A free-standing (10-10) slab, 1.17 nm thick, of Pt2Al3 in P-3m1, trigonal (10 atomic planes thick, aluminum outermost on each side) was studied in PBEsol + non-self-consistent spin-orbit coupling on rescaled r2SCAN geometries, where its DOS at EF equals 0.156 states/(eV atom).
Within PBEsol on rescaled r2SCAN geometries, a free-standing 1 nm diameter [0001] nanowire of TaSi2 in P6222 (36 atoms per repeat, as Ta12Si24) (remark: partly reconstructed from the ideal cut) is found to have a DOS at EF of 0.285 states/(eV atom).
A free-standing 1.36 nm diameter [100] nanowire of TiSi2 in Cmcm (36 atoms per repeat, as Ti12Si24) was studied in DFT-r2SCAN (remark: magnetic here, unlike the bulk, perhaps spuriously; functionals differ widely on its moments; its moments gain little, and may vanish with more k-points), where its DOS at EF equals 0.533 states/(eV atom).
A free-standing (01-11) slab, 0.47 nm thick, of Ta2N in P-3m1, trigonal (6-atomic-layer slab, Ta-terminated on both sides, unrelaxed spacing of 0.18 Å to the subsurface N layer) was studied in PBEsol + non-self-consistent spin-orbit coupling on rescaled r2SCAN geometries, where its DOS at EF equals 0.503 states/(eV atom).
Randomly placed Cu atoms on W sites in WC in P-6m2 (11.8 per 100 lattice sites, or 24% of the W sites) was studied in DFT-PBEsol, where its DOS at EF equals 0.32 states/(eV atom).
Within DFT-PBEsol, Zn randomly substituted for Ru in Ru in P6_3/mmc, hexagonal (N_defects/N_sites = 3.1/100) is found to have a DOS at EF of 0.83 states/(eV atom).
In randomly substituted for Cu in Cu in Fm-3m, cubic (N_defects/N_sites = 5.8/100) was studied in LDA on PBEsol geometries, where its DOS at EF equals 0.28 states/(eV atom).
Within PBEsol on rescaled r2SCAN geometries, a free-standing 4.02 nm thick (0001) film of Re in P63/mmc (18 atomic layers) (remark: a lower magnetic state may have been missed) is found to have a DOS at EF of 0.699 states/(eV atom).
Within DFT-PBEsol, randomly placed F atoms on Co sites in CoSi2 in Fm-3m (5.8 per 100 lattice sites, or 17% of the Co sites) (remark: many defects may have changed form on relaxing; not fully relaxed) is found to have a DOS at EF of 0.23 states/(eV atom).
Within RPBE on rescaled PBEsol geometries, a free-standing 1.21 nm thick (100) film of Ni in Fm-3m (7 atomic layers) is found to have a DOS at EF of 1.70 states/(eV atom).
Within LDA on PBEsol geometries, a random distribution of aluminum vacancies in Ni5Al3 in Cmmm, orthorhombic (starting from ferromagnetic order, with defects on 17% of aluminum positions, or 6.2 out of 100 sites in the crystal) is found to have a DOS at EF of 0.38 states/(eV atom).
Within RPBE on rescaled r2SCAN geometries, a free-standing (0001) slab, 5.1 nm thick, of Ti in P6_3/mmc, hexagonal (22-layer slab) (remark: functionals differ widely on its moments) is found to have a DOS at EF of 1.00 states/(eV atom).
Within DFT-r2SCAN, a free-standing (100) slab, 2.9 nm thick, of AuAl2 in Fm-3m, cubic (19 atomic planes thick, aluminum outermost on each side) is found to have a DOS at EF of 0.369 states/(eV atom).
amorphous Ru72Ta18C10 (melt-quenched) was studied in r2SCAN on PBEsol geometries (remark: a learned potential made the glass), where its density of states at the Fermi energy N(EF) equals 0.76 states/(eV atom).
Within PBEsol on rescaled r2SCAN geometries, a free-standing (010) slab, 0.67 nm thick, of NiSi in Pnma, orthorhombic (slab of 4 atomic layers, ordered Cl adlayer (3.5 atoms/nm²) on the top surface) is found to have a DOS at EF per conductor atom of 0.342 states/(eV atom).
Within r2SCAN on PBEsol geometries, Co randomly substituted for Cu in CuAl2 in I4/mcm, tetragonal (c = 11.9/100 per lattice site, or 36% relative to Cu sites only) is found to have a DOS at EF of 0.40 states/(eV atom).